| Compound | Symmetry | Functional | Result |
|---|---|---|---|
| AuTi2S4 | Fd-3m, cubic | DFT (r2SCAN) | local magnetic moment on Ti 0.37 μB |
| CaEuAuBi | F-43m, cubic | r²SCAN+rVV10 | local magnetic moment on Eu 6.88 μB; local magnetic moment on Bi -0.06 μB |
| CuSO4·3H2O | Cc | r²SCAN+U+rVV10 | local magnetic moment on Cu 0.77 μB |
| Rb2NaHgF6 | I4/mmm, tetragonal | DFT (r2SCAN) | local magnetic moment on Hg 0.34 μB |
| K2NiRh2O6 | C2/m, monoclinic | r²SCAN+U | local magnetic moment on Ni 1.54 μB; local magnetic moment on Rh -0.47 μB |
| TaP2O7 | P21 | DFT (r2SCAN) | local magnetic moment on Ta 0.41 μB |
| TiMn2Pt3 | Cmmm | DFT (r2SCAN) | local magnetic moment on Ti 0.75 μB |
| MnZr3S6 | Cmc2_1, orthorhombic | DFT (r2SCAN) | local magnetic moment on Mn 3.88 μB |